[DFT (PBEsol)] α-quartz GeO2 in P3221, (0001) surface, 5.7 Å film: γ_surf = 1.73 J m⁻²
[DFT-LDA] monoclinic ZrO2 in P21/c, (010) surface, 7.9 Å film (remark: doubtful: it includes the strain energy of another functional's geometry): γ_surf = 2.67 J m⁻²; vs expt.: ZrO2 (monoclinic, P21/c): mean surface energy 3.4 J/m² (surface enthalpy, anhydrous surface, averaged over facets, calorimetry on nanoparticles)
[SevenNet-l3i5 (machine-learned potential)] (11-20)-oriented MgAl2 surface in P-3m1, 7.4 Å thick film: γ_surf = 0.66 J m⁻²
[SevenNet-0 (machine-learned potential)] Fe2GeSi in P21, (001) surface, 4.6 Å film: γ_surf = 1.28 J m⁻²
[DFT (PBEsol)] InGaN2 in P3m1, (11-20) surface, 10.1 Å film: γ_surf = 1.37 J m⁻²
[DFT (PBE)] (100)-oriented In4GaAs2Bi3 surface in I-4m2, 9.2 Å thick film: γ_surf = 0.27 J m⁻²
[revPBE] (110)-oriented L10 TiGa surface in P4/mmm, 21.6 Å thick film (remark: doubtful: it includes the strain energy of another functional's geometry): γ_surf = 1.26 J m⁻²
[WC] (001)-oriented rock-salt PbTe surface in Fm-3m, 12.9 Å thick film: γ_surf = 0.26 J m⁻²
[PET-OMat-S (machine-learned potential)] Ta2W3 in Fmmm, (010) surface, 6.8 Å film: γ_surf = 2.88 J m⁻²
[DFT (PBE)] (100)-oriented In2Al2S5O surface in C2, 4.5 Å thick film (remark: doubtful: it includes the strain energy of another functional's geometry): γ_surf = 0.40 J m⁻²
[DFT (PBE)] (11-20)-oriented ScAlN2 surface in P3m1, 8.3 Å thick film (remark: doubtful: it includes the strain energy of another functional's geometry): γ_surf = 1.51 J m⁻²
[CHGNet 0.3.0 (machine-learned potential)] (001)-oriented ε-FeSi-type NiSi surface, 6.8 Å thick film: γ_surf = 0.63 J m⁻²
[DFT (PBE)] (001)-oriented CuAl5 surface in P2/m, 13.3 Å thick film (remark: doubtful: it includes the strain energy of another functional's geometry): γ_surf = 0.75 J m⁻²
[r2SCAN meta-GGA] (010)-oriented monoclinic TiO surface, 6.1 Å thick film (remark: doubtful: it includes the strain energy of another functional's geometry): γ_surf = 1.30 J m⁻²
[PET-OMat-S (machine-learned potential)] (100)-oriented MgZnO2 surface in Cmmm, 15.7 Å thick film: γ_surf = 2.55 J m⁻²
[DFT (PBEsol)] (10-10)-oriented ZrN surface in P63/mmc, 8.2 Å thick film: γ_surf = 1.75 J m⁻²
[revPBE] (010)-oriented orthorhombic WP2 surface, 5.6 Å thick film (remark: doubtful: it includes the strain energy of another functional's geometry): γ_surf = 1.19 J m⁻²
[WC] (11-20)-oriented O3-NaCoO2 surface, 10.1 Å thick film (remark: doubtful: it includes the strain energy of another functional's geometry): γ_surf = 1.90 J m⁻²
[PET-OMAD-S (machine-learned potential)] AuCu3-type YIn3 in Pm-3m, (111) surface, 5.3 Å film: γ_surf = 0.84 J m⁻²
[DFT (PBE)] (100)-oriented SrPdCdGa2 surface in P4/nmm, 4.4 Å thick film (remark: doubtful: it includes the strain energy of another functional's geometry): γ_surf = 0.75 J m⁻²
[r²SCAN+D4] InF3 in R-3c, (11-20) surface, 13.5 Å film (remark: doubtful: it includes the strain energy of another functional's geometry): γ_surf = 0.91 J m⁻²
[r2SCAN meta-GGA] PtCuAl4 in R-3m, (11-20) surface, 4.1 Å film: γ_surf = 1.47 J m⁻²
[SevenNet-l3i5 (machine-learned potential)] (100)-oriented SrNi2As2 surface in I4/mmm, 8.3 Å thick film: γ_surf = 0.71 J m⁻²
[DFT (PBE)] alpha-ScHO2 in Pnma, (010) surface, 4.9 Å film: γ_surf = 1.39 J m⁻²